First-principles data

## Sc3InN4 (space group Pm-3m), -2.4% biaxial strain in the (001) plane
CHGNet 0.3.0+D3(BJ) (machine-learned potential) results
energy relative to the unstrained cell: 11.83 meV/atom
mean in-plane stress, positive in tension: -7.742 GPa

## AgBr2K (space group P-3m1), (0001) plane strained biaxially by +1.5%
PBEsol results
energy relative to the unstrained cell: 1.670 meV/atom
mean in-plane stress, positive in tension: 0.663 GPa